{"compound": "rhombohedral La2GeTe", "space_group": "R-3m, rhombohedral", "method": "r2SCAN+rVV10", "ε2 at 0.5 eV excluding the intraband (Drude) term": 16, "ε2 at 0.75 eV excluding the intraband (Drude) term": 13, "ε2 at 1 eV excluding the intraband (Drude) term": 12, "ε2 at 1.25 eV excluding the intraband (Drude) term": 12, "ε2 at 1.5 eV excluding the intraband (Drude) term": 12, "ε2 at 2 eV excluding the intraband (Drude) term": 6.7}
{"compound": "hexagonal RbAg5S3", "space_group": "P-62c, hexagonal", "method": "r2SCAN meta-GGA", "electron mass m* in the basal (ab) plane [m_e]": 0.21, "effective mass of electrons along the crystallographic c axis [m_e]": 0.17}
{"compound": "orthorhombic Sc4InS2", "space_group": "Cmcm, orthorhombic", "method": "r2SCAN meta-GGA", "S 3p orbital occupancy per atom": 4.7, "mean energy of the filled sulfur 3p states measured from the Fermi level [eV]": -5.44}
{"compound": "SrLa2Ga4", "space_group": "Immm", "method": "r2SCAN meta-GGA", "La 5d orbital occupancy per atom": 2.0, "mean energy of the filled lanthanum 5d states measured from the Fermi level [eV]": -1.44, "La 4f orbital occupancy per atom": 0.1, "mean energy of the filled lanthanum 4f states measured from the Fermi level [eV]": -1.01, "Ga 4s orbital occupancy per atom": 1.1, "mean energy of the filled gallium 4s states measured from the Fermi level [eV]": -6.11}
{"compound": "monoclinic Ca2(O2)Br3", "space_group": "C2/m, monoclinic", "method": "r2SCAN+rVV10", "O 2p orbital occupancy per atom": 4.2, "oxygen 2p band centre (filled states only, valence band top at zero) [eV]": -3.90, "Br 4p orbital occupancy per atom": 5.7, "bromine 4p band centre (filled states only, valence band top at zero) [eV]": -1.58}
{"compound": "TiNb2Te4", "space_group": "C2/m", "method": "r2SCAN meta-GGA", "absolute local spin moment on Ti including SOC [μB]": 1.13, "total spin moment M_spin with spin–orbit coupling (SOC) [μB per formula unit]": 1.41}
{"compound": "monoclinic Cr(SO4)2", "space_group": "C2/m, monoclinic", "method": "r2SCAN+U+rVV10", "density of states at the Fermi level [per eV per atom]": 0.20}
{"compound": "RbAsSe2", "space_group": "C2/c", "method": "r2SCAN+rVV10", "me* (DOS) [m_e]": 2.3, "effective conduction band density of states (300 K) [per cm³]": 8.8e+19, "energy offset of the second conduction band from the first [eV]": 0.00, "mh [m_e]": 2.2, "m*_DOS,h [m_e]": 3.3, "effective valence band density of states (300 K) [per cm³]": 1.5e+20}